We ran RPBE on rescaled rev-vdW-DF2 geometries on Pt in place of one Ru atom 4.2 Å below the Al/Ru-terminated RuAl(110) surface (remark: the same calculation in rev-vdW-DF2 missed its lab check on pure metals) and found that its ΔE_sub (Pt from Pt(s), Ru to Ru(s)) is -1.28 eV.
We ran RPBE on r2SCAN geometries on Ir on Ti's site in amorphous TiN (mean over sites) (remark: not checked against measurements; a learned potential made the glass) and found that its site-substitution energy against elemental bulk Ir and Ti is 3.25 eV.
When substitutional Cu at the W site 3.1 Å below the Si-terminated (112) surface of tetragonal WSi2 is calculated with BEEF-vdW on rescaled rev-vdW-DF2 geometries (remark: the same calculation in rev-vdW-DF2 missed its lab check on pure metals), the ΔE_sub (Cu from Cu(s), W to W(s)) is 1.97 eV and the segregation energy ΔE_seg referenced to a like site 5.1 Å beneath the surface (negative values favour this site) is -0.46 eV.
We ran BEEF-vdW on rescaled rev-vdW-DF2 geometries on I substituting for one Rh atom in the first layer of the Rh(100) surface (I moves off-site on relaxation) (remark: the same calculation in rev-vdW-DF2 missed its lab check on pure metals; metastable, as the impurity lies lower away from the site) and found that its incorporation energy of I in place of Rh (I supplied by gaseous HI minus ½ H2, displaced atom going to crystalline Rh) is -1.50 eV and its segregation energy ΔE_seg referenced to a like site 3.7 Å beneath the surface (negative values favour this site) is -3.74 eV.
We ran RPBE on rescaled rev-vdW-DF2 geometries on Sb substituting for one Ir atom at a depth of 0.3 Å in Al/Ir-terminated IrAl(110) (Sb moves off-site on relaxation) (remark: the same calculation in rev-vdW-DF2 missed its lab check on pure metals) and found that its substitution energy E_sub with SbH3 gas minus 3/2 H2 as the Sb reservoir and solid Ir as the Ir reservoir is -0.22 eV and its segregation energy ΔE_seg referenced to a like site 4.4 Å beneath the surface (negative values favour this site) is -3.85 eV.
We ran rev-vdW-DF2 on substitutional Cu at a lattice site 4.0 Å below the stepped Mo(321) surface (remark: this method missed its lab check on pure metals) and found that its ΔE_sub (Cu from Cu(s), Mo to Mo(s)) is 1.07 eV.
We ran r2SCAN+rVV10 on rescaled rev-vdW-DF2 geometries on one nitrogen atom incorporated in MnP-type RhSi at the rhodium lattice site 3.3 Å below the (011) surface terminated by silicon (cell edges b₀ < a₀ < c₀, N sits off the site in the optimized structure) (remark: the same calculation in rev-vdW-DF2 missed its lab check on pure metals) and found that its substitution energy E_sub with NH3 gas minus 3/2 H2 as the N reservoir and solid Rh as the Rh reservoir is 3.58 eV.
We ran r2SCAN+rVV10 on rescaled rev-vdW-DF2 geometries on Mg in place of one Cu atom 3.5 Å below the Al-terminated θ-CuAl2(001) surface (remark: the same calculation in rev-vdW-DF2 missed its lab check on pure metals) and found that its ΔE_sub (Mg from Mg(s), Cu to Cu(s)) is 1.92 eV.
We ran rev-vdW-DF2 on Ge in place of one Si atom 0.6 Å below the Ni-terminated δ-Ni2Si(100) surface (axes b < a < c) (remark: this method missed its lab check on pure metals; the clean slab may be magnetic) and found that its ΔE_sub (Ge from Ge(s), Si to Si(s)) is 0.20 eV.
We ran rev-vdW-DF2 on Br substituting for one Sc atom at a depth of 0.2 Å in Al/Sc-terminated Al3Sc(111) (Br moves off-site on relaxation) (remark: this method missed its lab check on pure metals) and found that its incorporation energy of Br in place of Sc (Br supplied by gaseous HBr minus ½ H2, displaced atom going to crystalline Sc) is 0.55 eV and its segregation energy ΔE_seg referenced to a like site 4.9 Å beneath the surface (negative values favour this site) is -3.78 eV.
When substitutional Mo at a lattice site 3.9 Å below the stepped Ru(10-15) surface is calculated with rev-vdW-DF2 (remark: this method missed its lab check on pure metals), the ΔE_sub (Mo from Mo(s), Ru to Ru(s)) is -0.36 eV.
We ran RPBE on rescaled rev-vdW-DF2 geometries on silicon incorporated substitutionally at one lattice site 2.0 Å into ferromagnetic nickel from its (111) surface (remark: the same calculation in rev-vdW-DF2 missed its lab check on pure metals) and found that its Si-for-Ni substitutional energy E_subst (reference states: pure solid Si, pure ferromagnetic solid Ni) is -1.51 eV and its segregation energy ΔE_seg referenced to a like site 4.0 Å beneath the surface (negative values favour this site) is -0.06 eV.
When the Br_Si defect at a site 4.2 Å beneath the Ru/Si-terminated (110) surface of CsCl-structured RuSi is calculated with BEEF-vdW on rescaled rev-vdW-DF2 geometries (remark: the same calculation in rev-vdW-DF2 missed its lab check on pure metals), the incorporation energy of Br in place of Si (Br supplied by gaseous HBr minus ½ H2, displaced atom going to crystalline Si) is 5.20 eV.
We ran rev-vdW-DF2 on H substituting for one Si atom at a depth of 4.4 Å in Co/Si-terminated CoSi(100) (H sits at the side of the vacancy, whose formation is included) (remark: this method missed its lab check on pure metals; the clean slab may be magnetic) and found that its substitution energy (H taken from gaseous ½ H2, Si returned to solid Si) is 2.05 eV.
When substitutional Ag at the Al site 4.2 Å below the Al/Ni-terminated NiAl(110) surface is calculated with BEEF-vdW on rescaled rev-vdW-DF2 geometries (remark: the same calculation in rev-vdW-DF2 missed its lab check on pure metals), the ΔE_sub (Ag from Ag(s), Al to Al(s)) is 1.80 eV.
When a single Ge_Si defect 1.9 Å beneath the Si-terminated TaSi2(10-12) surface is calculated with RPBE on rescaled rev-vdW-DF2 geometries (remark: the same calculation in rev-vdW-DF2 missed its lab check on pure metals), the ΔE_sub (Ge from Ge(s), Si to Si(s)) is 0.61 eV and the segregation energy ΔE_seg referenced to a like site 4.2 Å beneath the surface (negative values favour this site) is 0.07 eV.
When Rh in place of one Si atom 0.6 Å below the Si-terminated C54-TiSi2(111) surface (axes a < b < c, Rh relaxes off the site) is calculated with RPBE on rescaled rev-vdW-DF2 geometries (remark: the same calculation in rev-vdW-DF2 missed its lab check on pure metals; the clean surface is partly reconstructed; metastable, as a structure with a displaced host atom lies lower), the ΔE_sub (Rh from Rh(s), Si to Si(s)) is 0.34 eV and the segregation energy ΔE_seg referenced to a like site 4.4 Å beneath the surface (negative values favour this site) is -0.05 eV.
When the Ti_Ir substitutional defect in the outermost plane of the stepped Ir(211) facet is calculated with RPBE on rescaled rev-vdW-DF2 geometries (remark: the same calculation in rev-vdW-DF2 missed its lab check on pure metals), the ΔE_sub (Ti from Ti(s), Ir to Ir(s)) is -2.31 eV and the segregation energy ΔE_seg referenced to a like site 4.6 Å beneath the surface (negative values favour this site) is 0.11 eV.
When a single Ge-for-Mo substitution 2.4 Å deep in the Si-terminated (10-11) slab of hexagonal MoSi2 is calculated with rev-vdW-DF2 (remark: this method missed its lab check on pure metals; metastable, as a structure with a displaced host atom lies over 1 eV lower), the ΔE_sub (Ge from Ge(s), Mo to Mo(s)) is 3.66 eV and the segregation energy ΔE_seg referenced to a like site 4.6 Å beneath the surface (negative values favour this site) is -0.85 eV.
When a single Zn_Al defect 1.1 Å beneath the Al-terminated Al3Ta(110) surface is calculated with rev-vdW-DF2 (remark: this method missed its lab check on pure metals), the ΔE_sub (Zn from Zn(s), Al to Al(s)) is 0.45 eV and the segregation energy ΔE_seg referenced to a like site 4.0 Å beneath the surface (negative values favour this site) is 0.14 eV.
We ran r2SCAN+rVV10 on rescaled rev-vdW-DF2 geometries on a single copper atom substituted into the tantalum lattice 2.2 Å beneath the (110) face (remark: the same calculation in rev-vdW-DF2 missed its lab check on pure metals) and found that its ΔE_sub (Cu from Cu(s), Ta to Ta(s)) is 1.01 eV and its segregation energy ΔE_seg referenced to a like site 4.6 Å beneath the surface (negative values favour this site) is 0.30 eV.
When substitutional Ru at the Ni site 4.0 Å below the Ni/Si-terminated NiSi(111) surface (indexed with b < a < c) is calculated with r2SCAN+rVV10 on rescaled rev-vdW-DF2 geometries (remark: the same calculation in rev-vdW-DF2 missed its lab check on pure metals), the Ru-for-Ni substitutional energy E_subst (reference states: pure solid Ru, pure ferromagnetic solid Ni) is 0.04 eV.
When Mo in place of one W atom in the top plane of the W(110) surface is calculated with r2SCAN+rVV10 on rescaled rev-vdW-DF2 geometries (remark: the same calculation in rev-vdW-DF2 missed its lab check on pure metals), the ΔE_sub (Mo from Mo(s), W to W(s)) is -0.19 eV and the segregation energy ΔE_seg referenced to a like site 4.4 Å beneath the surface (negative values favour this site) is -0.16 eV.
We ran BEEF-vdW on rescaled rev-vdW-DF2 geometries on a single C_Si defect 4.1 Å beneath the Si-terminated NbSi2(10-12) surface (remark: the same calculation in rev-vdW-DF2 missed its lab check on pure metals) and found that its C-on-Si formation energy E_form (chemical potentials: gas-phase CH4 − 2 H2 for C, elemental solid for Si) is 4.37 eV.
When Ru at an Ta site in a-Ta4N5 (average over sites) is calculated with RPBE on r2SCAN geometries (remark: not checked against measurements; a learned potential made the glass), the site-substitution energy against elemental bulk Ru and Ta is 2.02 eV.
We ran r2SCAN+rVV10 on rescaled rev-vdW-DF2 geometries on a single Ag_Si defect 1.5 Å beneath the Si-terminated IrSi(011) surface (indexed with b < a < c) (remark: the same calculation in rev-vdW-DF2 missed its lab check on pure metals; metastable, as the impurity lies lower away from the site) and found that its ΔE_sub (Ag from Ag(s), Si to Si(s)) is 3.70 eV.
We ran r2SCAN+rVV10 on rescaled rev-vdW-DF2 geometries on W substituting for one Si atom at a depth of 1.9 Å in Co/Si-terminated CoSi2(110) (remark: the same calculation in rev-vdW-DF2 missed its lab check on pure metals) and found that its ΔE_sub (W from W(s), Si to Si(s)) is 0.95 eV and its segregation energy ΔE_seg referenced to a like site 3.8 Å beneath the surface (negative values favour this site) is -0.21 eV.
We ran rev-vdW-DF2 on Ni in place of one Pd atom 2.3 Å below the Pd(111) surface (remark: this method missed its lab check on pure metals; magnetic, but relaxed without spin) and found that its substitution energy relative to bulk Pd and ferromagnetic bulk Ni is 0.13 eV.
We ran RPBE on rescaled rev-vdW-DF2 geometries on a single tungsten atom substituted into the copper lattice 2.5 Å beneath the (110) face (remark: the same calculation in rev-vdW-DF2 missed its lab check on pure metals) and found that its ΔE_sub (W from W(s), Cu to Cu(s)) is 2.02 eV and its segregation energy ΔE_seg referenced to a like site 3.7 Å beneath the surface (negative values favour this site) is -0.06 eV.
When one Al atom filling a single Zr vacancy 1.1 Å beneath the Si-terminated (021) facet of ZrSi2 (axes c < a < b) is calculated with r2SCAN+rVV10 on rescaled rev-vdW-DF2 geometries (remark: the same calculation in rev-vdW-DF2 missed its lab check on pure metals), the ΔE_sub (Al from Al(s), Zr to Zr(s)) is 2.96 eV.
When germanium replacing one aluminum atom in the outermost layer of the (110) surface of RhAl terminated by aluminum and rhodium is calculated with rev-vdW-DF2 (remark: this method missed its lab check on pure metals), the ΔE_sub (Ge from Ge(s), Al to Al(s)) is 0.37 eV and the segregation energy ΔE_seg referenced to a like site 4.3 Å beneath the surface (negative values favour this site) is -1.19 eV.
We ran r2SCAN+rVV10 on rescaled rev-vdW-DF2 geometries on Cu in place of one Mo atom 1.5 Å below the Si-terminated Mo3Si(110) surface (Cu relaxes off the site) (remark: the same calculation in rev-vdW-DF2 missed its lab check on pure metals) and found that its ΔE_sub (Cu from Cu(s), Mo to Mo(s)) is 1.40 eV and its segregation energy ΔE_seg referenced to a like site 4.1 Å beneath the surface (negative values favour this site) is -0.45 eV.